First-principles data

* As1 Ni3 Sr4 [#25]: MACE-MPA-0 (machine-learned potential) shear modulus (Hill average) 17.72 GPa, Young's modulus (Hill average) 44.35 GPa, Poisson's ratio (Hill average) 0.251, longitudinal speed of sound in a polycrystal 3.384 km/s, transverse speed of sound in a polycrystal 1.950 km/s, elastic Debye temperature 215.4 K
* S1 Th1 [#225]: MACE-MPA-0 (machine-learned potential) shear modulus (Hill average) 44.62 GPa, Young's modulus (Hill average) 118.5 GPa, elastic constant C11 264.9 GPa, elastic constant C12 38.98 GPa, elastic constant C44 21.16 GPa, Poisson's ratio (Hill average) 0.327
* Ba1 Cu2 Ga5 [#71]: SevenNet-0 (machine-learned potential) shear modulus (Hill average) 17.03 GPa, Young's modulus (Hill average) 46.65 GPa, Poisson's ratio (Hill average) 0.370, longitudinal speed of sound in a polycrystal 3.523 km/s, transverse speed of sound in a polycrystal 1.602 km/s, elastic Debye temperature 200.9 K
* Pt7Pd2 [P-62m]: EAM (force field) shear modulus (Hill average) 39.32 GPa, Young's modulus (Hill average) 111.7 GPa, elastic constant C11 279.6 GPa, elastic constant C12 199.1 GPa, elastic constant C13 193.4 GPa, elastic constant C33 387.9 GPa